Simulation summary

[r²SCAN] CaNi3Al2 (Cmmm): formation energy = -0.41 eV atom⁻¹
[r²SCAN+U] pyrophanite (MnTiO3) (R-3), interstitial O: binding energy Eb of one inserted O atom = -1.52 eV, effective volume of one added oxygen atom = 6.7 Å3, change in total magnetic moment of the cell on adding one O atom = 0.00 μB, unsigned volume change induced by one extra oxygen atom = 6.74 Å3
[r²SCAN] rhombohedral CaCu4P2 (R-3m): formation energy = -0.48 eV atom⁻¹
[rev-vdW-DF2] orthorhombic HfSnTe4 (Cmc21): density = 7.11 g/cm^3, energy above the convex hull of competing phases = 43 meV per atom
[band alignment in G0W0 (on r²SCAN's bands)] Mg2ZnO3 (P-3m1), (10-12) surface: depth of the G0W0 conduction band minimum below the vacuum level at the most stable surface = 0.86 eV
[r²SCAN] hexagonal Re3Co (P63/mmc): formation energy = -0.01 eV atom⁻¹
[r²SCANh] triclinic Mg15Zn8GeSe16S8 (P1): net magnetic moment μ = 0.00 μ_B/atom
[r²SCAN] orthorhombic Ti6PdGaN2 (Amm2), (013) facet, slab: large: energy of hydrogen adsorption with the regularized-restored SCAN (r²SCAN) functional = -1.15 eV, energy of adsorption of OH (r²SCAN meta-GGA) = -2.504 eV, difference in adsorption energy (H minus OH) at the r2SCAN level = 1.36 eV